First-principles data

corundum-type In2O3 [R-3c, #167], (11-20) face, t_film = 11.0 Å
functional: PBEsol+D3
EA: 5.8 eV
experimental value: In2O3 (Ia-3): electron affinity = 4.3 eV

Cu3SbS4 [P-43m, #215]
functional: PET-OMAD-S (machine-learned potential)
Hill shear modulus: 21.10 GPa
Young's modulus (Voigt–Reuss–Hill average): 57.97 GPa
single-crystal elastic constant C11: 93.26 GPa
single-crystal elastic constant C12: 68.12 GPa
single-crystal elastic constant C44: 29.86 GPa
ν_VRH: 0.374

RbLiRhF6 [P312], (11-20) surface, 10.5 Å film
functional: HSE06
calculated band gap: 1.0 eV

Ni3Cu7 [C2/m, #12], (110) face, t_film = 10.2 Å
functional: r²SCAN+rVV10
average DOS within approximately ±0.2 eV of the Fermi level: 0.702 states/eV per atom

TiNiC [P-62m, #189], point defect B(C) (next to 3 Ni and 6 Ti), 1/9 substitution
functional: LDA
average DOS within approximately ±0.4 eV of the Fermi level: 0.617 states/eV per atom

LiZrPdAl [F-43m], Be substituting for Li, 1 in 8
functional: r²SCAN
lattice parameter along the a axis: 6.332 Å
average of the 8 shortest interatomic distances from the doping site: 2.686 Å
ΔV/V (per-atom volumes): -0.326 %

V4N3 [Fmmm, #69]
functional: PBEsol
calculated band gap: 0.0 eV

TiNbMo14 [Cmmm, #65], point defect V(Mo)^{×} (site 1 of 6), 32-atom simulation cell, with respect to the elemental phases
functional: vdW-DF3-opt2
remark: doubtful: it includes the strain energy of another functional's geometry
defect formation energy: 3.8 eV

YWN3 [Cmcm], (001) surface, 12.0 Å film
functional: HSE06
EA: 4.6 eV

CsNaTe [P4/nmm, #129], (100) face, t_film = 5.2 Å
functional: HSE06
calculated band gap: 2.3 eV

Ga3Al2PSb4 [R3m, #160], (11-20) face, t_film = 4.2 Å
functional: HISS+SOC
calculated smallest direct gap: 2.265 eV

Heusler TiCo2Al, point defect Rh(Co), 1/16 substitution
functional: r²SCAN
lattice parameter along the a axis: 5.822 Å
average of the 8 shortest interatomic distances from the doping site: 2.563 Å
ΔV/V (per-atom volumes): 1.200 %